Calculated properties

| Compound | System | Functional | Remark | Result |
|---|---|---|---|---|
| water attack on a Si(CH2SiH3)F2-CH2SiH3 cluster representing SiC or SiCO with Si–C bond rupture in aqueous medium | 3 further explicit waters, in pure water, direct path with no adduct | PBE0-D3(BJ)/SMD//B3LYP-D4 | this method missed its lab check | free energy of activation ΔG_act (25 °C, max. rise from reactants or any prior minimum) 164.7 kJ/mol; log10(k_Eyring/s⁻¹) per bond at 25 °C in pure water -16.1 |
| V_O with added N near the a-HfO2/a-InGa3Zn2O8 interface | 6.3 Å into the amorphous InGa3Zn2O8 from interface 1 | HSE | one site in one model | net spin magnetic moment in charge state +1 0.00 μ_B; shortest interatomic distance from the N atom to a bonded neighbour, O, charge state +1 1.493 Å; IAO charge of the N atom, charge state +1 -0.51 e |
| gaseous Co2(CO)8 | name: dicobalt octacarbonyl | binary-encounter-Bethe (BEB) theory on Hartree-Fock orbitals with an ωB97M-V threshold | not checked against measurements; its ionization threshold is unsure; Hartree-Fock's electronic state may differ from DFT's | electron-impact ionisation rate coefficient for Maxwellian electrons at kT = 2 eV 4.8e-16 m³/s; electron-impact ionisation rate coefficient for Maxwellian electrons at kT = 3 eV 3e-15 m³/s; electron-impact ionisation rate coefficient for Maxwellian electrons at kT = 5 eV 1.9e-14 m³/s; electron-impact ionisation rate coefficient for Maxwellian electrons at kT = 10 eV 1.2e-13 m³/s |
| the first intermediate in the aqueous oxidation of the Si-Ge bond of SiH2(OH)-Ge(GeH3)3 (a cluster model of SiGe) by peracetic acid | 3 further explicit waters, etchant at 1 mol/L, multistep oxidation; at this point: adduct | ωB97M-V/SMD//B3LYP-D4 | - | WBI of the Si–Ge bond to the leaving group 0.87; intrinsic atomic orbital partial charge on the central silicon atom 0.95 e; IAO charge q(Ge) of the leaving atom -0.20 e |
| 0.25 ML O(fcc)/Ir(111)-(2×2) | surface Ir atom (bonded to H and 9 Ir; 1.2 Å below the adsorbate-free surface's top heavy atom) beside reacted HCHO (split into CHO (on Ir and O) and H (on Ir)), coverage 0.98 per nm² | r²SCAN on r²SCAN+rVV10 geometries | other products may be lower | Ir Bader charge (ground state) 0.01 e; final-state partial charge on Ir from Bader analysis, including the charge of the core hole -0.19 e |
| pair of neutral Zn and Ag atoms in vacuum | lowest electronic state found, positive if the Ag end is positive | scalar-relativistic r²SCAN | - | dipole at 2.2 Å internuclear separation -0.36 D; dipole at 2.4 Å internuclear separation -0.41 D |
| Ca-doped polar orthorhombic ZrO2 (Pca2₁) with Ca on 3.12% of cation sites and charge-compensating vacancies on 1.56% of O sites | (111) film at 0% biaxial strain, one quasi-random Zr31CaO63 cell, uniform polarization reversal with the polar and spacer layers swapping roles | HSE06 on r²SCAN+rVV10 geometries | not checked against measurements | polarization reversal barrier 39.9 meV per formula unit |
| glassy In2O3 | O atom (bonded to 4 In at 2.20 to 2.30 Å), defect-free, quenched sample 3 | HSE06 on r²SCAN geometries | such values missed their lab check; a learned potential made the glass | electric quadrupole coupling constant C_Q of the O-17 nucleus 3.72 MHz |
| SiH2(NEt2)2 adsorbed on Mo(110), with half a layer of O in threefold hollows (2×1) | coverage 0.55 per nm², intact | r²SCAN+rVV10 | at best metastable, as a reacted form is lower in r2SCAN+rVV10 | slab deformation energy 0.09 eV; deformation energy of the adsorbate 0.50 eV; interaction energy between the deformed adsorbate and the deformed surface -2.05 eV; non-local van der Waals contribution to the adsorption energy -0.84 eV |
| gas-phase reaction Al(hfac)(CH3)2 → Al(CH3)2 + hfac | hfac: hexafluoroacetylacetonate | ωB97M-V//PBE0-D3(BJ) | not checked against measurements | enthalpy change for the reaction at 298 K 589.4 kJ/mol |
| SiOCH, modeled as methylated amorphous SiO2 with 2.8 Si-CH3 and 1.4 OH per nm² | reaction [C2H3O2]* + Ru(EtCp)2 → EtCp* + [C2H3O2]Ru(EtCp) (Ru(EtCp)2 = bis(ethylcyclopentadienyl)ruthenium) at a full inhibitor layer of acetic acid (bound by AcOH + OH* → C2H3O2* + H2O; 0.7 per nm²), 1.45 nm² cell, gas at 10 Pa | transition-state theory on ωB97M-V//r²SCAN+rVV10 | not checked against measurements; a higher saddle may lie on the way; from a constrained structure, not a true saddle; one patch of a glass that a learned potential made; the slab may have a lower form; with estimated vibrations | common logarithm of the forward reaction rate coefficient (per second, from the adsorbed state) at 250 °C -18.1 |
| Ni/Si-terminated NiSi(010) with one Si atom 1.6 Å below the surface replaced by As | axes b < a < c | RPBE on rescaled rev-vdW-DF2 geometries | the same calculation in rev-vdW-DF2 missed its lab check on pure metals; metastable, as a structure with a displaced host atom lies lower | As-on-Si defect formation energy E_f (chemical potentials: gas-phase AsH3 − 3/2 H2 for As, elemental solid for Si) 0.35 eV; E_seg (vs. equivalent site 5.0 Å deep, negative when this site is preferred) -0.01 eV |